HSE06@PBE run on SnGeSi4 (#44) finished: calculated lowest direct band-gap energy E_dir = 0.838 eV